PBEsol predicts that tetragonal Hg₃Ir₄Si (I4/mmm) has a lowest q = 0 optical phonon frequency ν_opt (minus sign if imaginary) of 33.00 cm-1.